## Ag3CuO2 (space group R-3m, No. 166)
DFT-r2SCAN results
minimum Cu–O interatomic distance: 1.80 Å
minimum Ag–O interatomic distance: 2.09 Å

## UHSe2 (space group R3m)
r²SCAN+rVV10 results
minimum U–H interatomic distance: 2.20 Å
minimum U–Se interatomic distance: 2.82 Å